Calculated properties

La on Zr's site next to Nb on Zr's site in monoclinic ZrO2 (P21/c) (charge +1, spin 1/2, about C1 symmetry, nucleus: Zr with 7 O at 2.03 to 2.51 Å, 2.51 Å from the atom with the most spin) was studied in PBEsol on HSE06 geometries (remark: a lower, rearranged state exists; the isotropic part is numerically unsure by about 3 MHz; the isotropic part lacks core polarization), where its a_iso(⁹¹Zr) equals 8.73 MHz.